Computed values

Q: What does HSE06 give for orthorhombic AlBiS₃ (space group Ama2, orthorhombic)?
A: The computed band gap is 2.66 eV.

Task: estimate the r²SCAN result for orthorhombic Al₅Ir₆Ti (space group Immm, orthorhombic).
Answer: states at the Fermi level per eV per atom of its element (Ti 3d) 0.26, states at the Fermi level per eV per atom of its element (Ir 5d) 0.32 and states at the Fermi level per eV per atom of its element (Al 3p) 0.076